Calculated properties

## TlVO₂(SO₄)·3H₂O [P2₁]
r2SCAN+SOC results
r2SCAN+SOC band gap: 2.97 eV

## GeSiSe₃ [C2/m]
r2SCAN+rVV10 results
mean Bader atomic volume of germanium: 22.1 Å3
mean Bader atomic volume of silicon: 8.9 Å3
mean Bader atomic volume of selenium: 31.7 Å3

## Ca₅Cd₃ [P4/mmm]
r²SCAN results
CIE 1976 lightness: 83
colour parameter a*: 8
b*: 20
CIELAB chroma: 21

## CaIn₂UTe₄ [P2/m]
r2SCAN+rVV10 results
minimum U–Te interatomic distance: 3.06 angstrom
minimum Ca–Te interatomic distance: 3.17 angstrom
minimum In–Te interatomic distance: 3.28 angstrom